Calculated properties

compound & space group & theory & remark & stiffness matrix element C44 [GPa] & stiffness matrix element C55 [GPa] & stiffness matrix element C66 [GPa] \\
\hline
CuPO4 & Pnma & r2SCAN & elastically unstable & -18.5 & 29.2 & -5.5 \\